At the r²SCAN level, hexagonal AlCoSm3S7 (space group P63) (remark: 4f levels left out; 4f moments left out) shows a bandgap pressure coefficient α_P of -48.3 meV/GPa, a theoretical dE_g/d ln V of 3.16 eV, a theoretical dE_g^dir/d ln V of 3.17 eV, a relative change in magnetic moment per unit volumetric strain, (dM/M)/(dV/V) of -0.01 and a hydrostatic bulk modulus of 65.5 GPa.
At the r²SCAN level, monoclinic Ag4P2S7 (space group C2/c) shows a Bader volume averaged over Ag sites of 20.9 Å3, a Bader volume averaged over P sites of 10.8 Å3 and a Bader volume averaged over S sites of 24.6 Å3.
According to r²SCAN+rVV10, monoclinic TbLa2Cs3Te6 (space group C2/m) has an electron effective mass in a direction tilted 2 degrees from the perpendicular to the ab plane of 0.63 mₑ and an electron effective mass perpendicular to that direction of 0.49 mₑ.
According to r²SCAN+U, monoclinic BaCrP2O8 (space group C2/m) has an O 2p PDOS per atom integrated over occupied states of 5.0 and a DOS-weighted average of E − E_VBM over occupied O 2p states of -3.19 eV.